Within G₀W₀@r2SCAN, As1 S2 Sb2 (space group C2/m) (start: r²SCAN) is found to have a smallest vertical quasi-particle gap at the G₀W₀ level with an r²SCAN reference of 0.86 eV and a G₀W₀/r²SCAN gap difference Eg(direct) − Eg(fundamental) of 0.21 eV.
Rh1 Y2 (space group Pnma) (no spin) was studied in r²SCAN, where its volume per atom equals 25 Å^3/atom.
S2 Se1 Zn3 (space group Cc) was studied in AMSET without the carriers' screening of phonons (r2SCAN's bands fitted to HSE06's, with spin-orbit coupling), where its hole mobility at 900 K (AMSET) equals 6 cm² V⁻¹ s⁻¹, its AMSET power factor S²σ at optimal hole doping at 900 K equals 15.7 μW/(cm K²), its AMSET-predicted Seebeck coefficient α at nh = 10¹⁹ cm⁻³ and T = 900 K equals 510 μV/K, its maximum p-type thermoelectric figure of merit at 900 K (assumed κL) equals 0.80, its μh (AMSET, 900 K, second-best axis) equals 6 cm² V⁻¹ s⁻¹ and its 1/τ_POP (holes, pure crystal, 900 K) equals 277.0 per ps.
Al2 Fe3 Ge1 (space group P-3m1) (double counting: fixed, bands: r2scan, kelvin: 600) was studied in r2SCAN+DMFT at 600 K with a fixed double counting (remark: with mostly assumed scattering), where its DMFT electronic thermal conductivity κe at 600 K equals 41.3 W/mK.
Cu4 K1 Se3 (space group P4/mmm) was studied in phonons alone in PBEsol, at 300 K, where its electron mean free path λ (300 K) equals 4.7 nm.
Within isotropic Eliashberg theory in PBEsol, Mo7 Tc1 (space group P4/mmm) is found to have a superconducting Tc within the isotropic approximation to Eliashberg theory of 10.1 K.
Within r2SCAN+rVV10, the (101) face of (C4H4N2)(C2I2) (space group P-1) is found to have a surface energy of 0.1 J/m2.
BiZrO4 (space group P-1) was studied in r²SCAN, where its density ρ equals 7.59 g/cc, its E_hull (compound itself excluded from the hull) equals 43 meV/atom and its cohesion energy equals 5.58 eV per atom.
Within r2SCAN+rVV10, CdGaSbTe (space group Pmn21) (temperature: 300) is found to have a highest principal lattice thermal conductivity (LTC) at 300 K from an r2SCAN phonon BTE calculation of 6.78 W/mK, an isotopically pure average lattice thermal conductivity at 300 K (r2SCAN, BTE) of 5.50 W/mK, a four-phonon scattering fraction for heat-carrying modes at 300 K from the Boltzmann transport equation with r2SCAN of 19.2 %, a phonon mean free path at which the normalized cumulative κL reaches 0.5 (BTE with r2SCAN, T = 300 K) of 113.2 nm, a phononic thermal conductivity κph parallel to the crystallographic a axis at 300 K from the BTE at the r2SCAN level of 6.78 W/mK and a κL along b at 300 K (r2SCAN, phonon BTE) of 4.31 W/mK.
Within r2SCAN+rVV10, the Na3 O4 P1(110) surface (space group Pmn2_1) is found to have a surface energy of 0.5 J/m2.
Within HSE, Mg2HgS3 (space group Fdd2) is found to have a calculated minimum direct band gap of 2.78 eV.
Within r2SCAN+rVV10, Hf5Sn2 (space group Cmcm) is found to have a total magnetic moment per atom of 0.0 Bohr magnetons per atom.
N4 Sc2 Zr3 (space group C2/m) (spin-orbit: if heavy) was studied in r2SCAN with the coupling to phonons, where its Sommerfeld constant from r2SCAN with any spin-orbit coupling correction included equals 9.42 mJ/(mol K²).
Bi1 Sc3 Te2 (space group R-3m) was studied in r2SCAN+D4, where its ratio of the second-largest to the largest principal plasma energy equals 0.93 and its solar absorptivity of a planar surface equals 60 %.
Within r2SCAN with independent particles and HSE06's gap, O12 Y4 Zr3 (space group P-1) (gap: HSE06, wavelength: 589, thickness: 500) is found to have a polarization anisotropy of the absorption onset of 0.08 eV, an absorption coefficient at 589 nm of 0.00 per μm, a photovoltaic efficiency limit for an absorber thickness of 500 nm of 0.0 %, an ε∞ (IPA) of 3.93 and a νd of 43.7.
P3 S1 Sb4 (space group Pm) was studied in r2SCAN, intrinsic part, bands filled at 300 K, where its σSH (r2SCAN, spin ∥ spin current) equals 305 ħ/e S/cm and its spin-Hall conductivity (SHC) at the r²SCAN level equals 174 ħ/e S/cm.
In1 Na3 O3 (space group P-1) was studied in TASK, where its calculated TASK lowest direct band gap minus fundamental band gap equals 0.00 eV.
WC-type HfS (space group P-6m2) was studied in r²SCAN, where its width of the energy window where the principal components of Re ε differ in sign equals 0.00 eV, its chroma C* equals 4, its L* equals 75, its a* equals 1, its b* color value (+ yellow, − blue) equals 4 and its solar absorptivity of a planar surface equals 53 %.
CuPO4 (space group C2/c) was studied in r2SCAN+U, where its bulk modulus equals 38 GPa.
Within GGA-PBEsol, Bi6 Ir1 O12 (space group R-3) is found to have a maximum on-site magnetic moment of 0.73 μB, a μ0M of 0.00 T and a ferromagnetic stabilization energy relative to the lowest competing magnetic order of -69 meV per magnetic atom.
Within r²SCAN, Ag2 Sc5 Si8 (space group Imm2) is found to have a total magnetic moment per atom of 0.0 Bohr magnetons per atom.
Within Boltzmann equation in r2SCAN+rVV10, Cu1 Ge1 P1 S1 (space group R3m) (remark: without scattering by electrons) is found to have a lattice thermal conductivity anisotropy ratio κ_max/κ_min at 300 K (BTE, r2SCAN) of 1.15, a smallest principal value of the lattice thermal conductivity tensor at 300 K from the Boltzmann transport equation with r²SCAN of 18.54 W/mK and a r2SCAN BTE lattice thermal conductivity at 300 K, averaged over x, y and z of 20.40 W/mK.
the Bi1 La3 O1(211) surface (space group Pm-3m) was studied in r2SCAN+rVV10, where its work function φ equals 3.0 eV.
the Ca1 Si1 Zn1(10-13) surface (space group P6_3/mmc) was studied in r²SCAN, where its work function φ equals 3.2 eV.
Within r²SCAN, Ca6 Ge1 O8 (space group Fm-3m) is found to have a highest principal lattice thermal conductivity (LTC) at 300 K from an r2SCAN phonon BTE calculation of 8.71 W/mK.
2H-GaAs was studied in HSE, where its heat of formation equals -0.4 eV per atom. Experiment gives GaAs (F-43m) a formation enthalpy of -0.368 eV/atom (298 K).
Within r²SCAN, Al1 B2 Sc2 (space group P-6m2) is found to have a degree of current spin polarization (negative when minority-spin dominated) of 0.00 %, an ωp,min over all directions of 3.62 eV, a largest principal plasma frequency of 6.05 eV, a ρλ product of 9.3 10⁻¹⁶ Ω m², a ρλ figure of merit along the optimum axis of 7.4 10⁻¹⁶ Ω m² and a resistivity–mean free path product along the least favorable axis of 18.8 10⁻¹⁶ Ω m².
quadruple perovskite SrCu3Sn4O12 was studied in r2SCAN+U, where its slope of wavenumber versus pressure for the highest mode at the Brillouin zone centre equals 5.59 cm⁻¹ per GPa, its mode Grüneisen parameter γi for the highest zone-centre optical mode equals 1.63, its pressure derivative of the highest Raman-active phonon frequency equals 5.59 cm⁻¹ per GPa, its smallest zone-centre mode Grüneisen parameter γi (ω > 50 cm⁻¹) equals 0.14, its bulk modulus under hydrostatic pressure equals 199 GPa and its maximum zone-center phonon frequency without the nonanalytic correction equals 682 cm-1.
Sc3IrO6 (space group R-3) was studied in HSE, where its volume per atom equals 12 Å^3/atom.
Within r2SCAN+rVV10, calcite-type InBO3 is found to have an energy separation to the next conduction band at the CBM of 3.53 eV, a minimum energy spacing between the highest and second-highest valence bands near the band edge of 0.20 eV, a mh* along the lightest direction of 1.36 mₑ, a largest principal effective mass of holes of 3.92 mₑ, an energy separation between the VBM and the opposite-spin valence band edge of 0.00 eV and an energy separation between the highest and second-highest valence bands at the VBM k-point of 0.56 eV.
Lu1 N2 Nb1 (space group P6_3/mmc) was studied in HSE, where its calculated band gap Eg equals 0.6 eV.
ordered CdSe0.8S0.2 (space group R3m) was studied in HSE, where its calculated minimum direct band gap equals 1.51 eV.